Calculated properties

[GGA-PBEsol] orthorhombic RbKAuBr4 (Pmmm, no. 47): volume = 35 Å^3/atom